Simulation summary

| formula | system | method | remark | result |
|---|---|---|---|---|
| interstitial H in the GeO₂/Ge(001) interface region | host a-GeO₂, depth from interface 1: 5.0 Å, bonded neighbors: 1 O at q = +1, 1 O at q = -1 | r²SCAN | one site in one model; includes a wider rearrangement of the stack; the H stays a proton, with its electrons on the stack's own atoms; not converged with the cell's size; its depth differs with its charge; the same calculation in HSE06 missed its lab check | U_eff = E(q+1) + E(q−1) − 2E(q) at q = 0 0.06 eV |
| Ga vacancy near the HfO₂/GaAs(110) interface | 3.3 Å from interface 2 on the GaAs side, lower GaAs (110) abutting HfO₂, 4×As coordination | TASK | one site in one model; the defect moves or rebonds away from this site; includes a wider rearrangement of the stack; not converged with the cell's size; the same calculation in HSE06 missed its lab check | U_eff = E(q+1) + E(q−1) − 2E(q) at q = +2 -0.48 eV; U_eff = E(q+1) + E(q−1) − 2E(q) at q = +1 0.76 eV |
| missing O atom near the interface of amorphous ZrO₂ with amorphous SiO₂ | within a-ZrO₂, 3.0 Å beyond interface 2, first shell of 4 Zr | HSE06 | one site in one model; a lower structure may be missing; this method missed its lab check | U_eff = E(q+1) + E(q−1) − 2E(q) at q = +1 -0.86 eV |
| interstitial C near the interface of SiO2 on Si(001) (model 2) | 1.3 Å into the Si from interface 1, bonded to 3 Si at charge +1, bonded to 3 Si at charge -2 | HSE06 | one site in one model; includes a wider rearrangement of the stack; the defect moves or rebonds away from this site; this method missed its lab check | U_eff = E(q+1) + E(q−1) − 2E(q) at q = 0 1.47 eV |
| an interstitial O2 molecule in amorphous In-Zn oxide (In:Zn = 1:1) | mean over sites beside voids | HISS | a learned potential made the glass; not checked against measurements, and a related check on crystals missed | effective two-electron correlation energy (U_eff) 0.25 eV |
| interstitial O at the interfaces of SiO₂ on both polar surfaces of Al₀.₂₅Ga₀.₇₅N | 0.4 Å into the amorphous SiO2 from interface 2, the N face, (000-1), of Al0.25Ga0.75N against SiO2, bonded to 1 N + 1 Si at charge +1, bonded to 1 Al + 1 Ga + 1 Si at charge -2 | TASK | one site in one model; includes a wider rearrangement of the stack; the same calculation in HSE06 missed its lab check | U_eff = E(q+1) + E(q−1) − 2E(q) at q = 0 1.56 eV |
| oxygen vacancy near the HfO₂/GaN(0001) interface | 0.8 Å into amorphous HfO₂ from interface 1 (Ga face, (0001), of GaN), site bonded to 1 Ga + 2 Hf | HISS | one site in one model; includes a wider rearrangement of the stack; not converged with the cell's size; a lower structure may be missing; the same calculation in HSE06 missed its lab check | U_eff = E(q+1) + E(q−1) − 2E(q) at q = +1 0.02 eV |
| interstitial Ga near the interface of amorphous SiO2 on amorphous InGaZnO4 (model 2) | 2.3 Å into the amorphous SiO2 from interface 2, bonded to 5 O at charge +3, bonded to 1 O at charge +1 | r²SCAN | one site in one model; not converged with the cell's size; an unsure charge correction; its depth differs with its charge; the same calculation in HSE06 missed its lab check | U_eff = E(q+1) + E(q−1) − 2E(q) at q = +2 -2.01 eV |